Calculated properties

* wurtzite gallium(III) nitride, In(Ga)–Fᵢ, charge 0, spin 1/2, about C1 symmetry, nucleus: Ga with 4 N at 1.91 to 1.94 Å, 1.91 Å from the atom with the most spin: DD-PBE0 on HSE06 geometries (remark: this charge is never the stable one; the isotropic part lacks core polarization) ⁶⁹Ga isotropic hyperfine coupling -93.3 MHz, Ga-69 dipolar hyperfine constant A_dip (A∥ = A_iso + 2A_dip) 4.22 MHz